DFT results

formula; space group; functional; remark; formation energy referenced to the P4/mmm phases of Co2NiGa3 and Co2PtGa3 [meV atom⁻¹]
Ga6PtNiCo4; I4/mmm; GGA-PBEsol; doubtful: the cell and its end members may not have kept one structure; -0.587